Computed values

GaMnPd2 [P4/mmm, tetragonal], neutral Pd_{Mn} center, supercell size: 32 atoms, reference: pure elements
functional: DFT-PBEsol
formation energy: -0.8 eV

Al6FeGa2, film with its surfaces parallel to the (10-10) planes, about 12 Å thick, orientation given in the ordered crystal's axes, with thallium in place of the outermost aluminum
functional: DFT (r2SCAN)
electronic DOS in a window of about ±0.2 eV centered on the Fermi energy: 0.362 states/eV per atom
spin polarization around the Fermi energy: -12.35 %
maximum local spin moment: 1.152 μ_B

LuNi2Ru4Y5 [I4/mmm, tetragonal]
functional: DFT-PBEsol
electronic DOS in a window of about ±0.4 eV centered on the Fermi energy: 0.551 states/eV per atom
VRH shear modulus G: 50.71 GPa
Young's modulus (Voigt–Reuss–Hill average): 132.7 GPa
highest Γ-point phonon frequency of the simulation cell: 213.1 cm-1
formation energy referenced to the P4/mmm phases of Y3Ru2Ni and Lu3Ru2Ni: 1.482 meV atom⁻¹
ν_H: 0.308

HfS4Se4Zr3 [P3, trigonal], As_{S} center (next to 1 Hf and 2 Zr), 1 of 12 replaced
functional: HSE06+D3(BJ)
calculated widest band gap in the vicinity of the Fermi level: 1.067 eV
calculated energy gap between occupied and unoccupied states: 0.000 eV